[r2SCAN] HfPd2 (I4/mmm), (112) surface: surface energy = 1.8 J/m2